Simulation summary

crystal, symmetry, theory, result
Y2Ru2Ga, Immm, DFT-r2SCAN, C11 158 GPa; C12 118 GPa; C13 76.6 GPa; C22 195 GPa; C23 77.3 GPa; C33 159 GPa
ZrCoNi4, F-43m, DFT-r2SCAN, average Zr Bader charge 1.67 e; average Co Bader charge 0.01 e; average Ni Bader charge -0.42 e